Q: What does rev-vdW-DF2 give for the point defect Pt_Pd (next to 6 Sn and 3 Y) in YPdSn (P31m, #157) (1/9 substitution)?
A: The electronic density of states near the Fermi level (within about 0.4 eV) is 0.416 states/eV per atom.

Task: estimate the DFT-r2SCAN result for Fe4CoGa (P4/mmm, #123).
Answer: electronic density of states near the Fermi level (within about 0.4 eV) 0.562 states/eV per atom, electron spin polarization in an energy window around EF -45.90 % and maximum local spin moment 2.915 μB

Q: What does SCAN+rVV10 give for the neutral point defect Y_Ru in YRuSi (P4/nmm, #129) (supercell of 24 atoms)?
A: The electronic density of states near the Fermi level (within about 0.4 eV) is 0.619 states/eV per atom.

Task: estimate the MS-PBEl result for HT-TiPtGe (Pnma).
Answer: electronic density of states near the Fermi level (within about 0.4 eV) 0.407 states/eV per atom

Task: estimate the DFT-HSE06 result for Sc3Zr5N8 (R-3m, #166).
Answer: electronic density of states near the Fermi level (within about 0.4 eV) 0.227 states/eV per atom

Task: estimate the rev-vdW-DF2 result for Br replacing W in WAlO4 (Cmmm) (on 1 of 4 sublattice sites) (remark: doubtful: the average over energy may be far from the value at the Fermi level itself, and can even change the other way).
Answer: electronic density of states near the Fermi level (within about 0.4 eV) 0.220 states/eV per atom

Q: What does r²SCAN+SOC give for LaPt3Sn (P4mm, #99)?
A: The electronic density of states near the Fermi level (within about 0.4 eV) is 0.403 states/eV per atom.

Task: estimate the DFT-r2SCAN result for Ti4MoRu3 (P4/mmm).
Answer: electronic density of states near the Fermi level (within about 0.4 eV) 0.545 states/eV per atom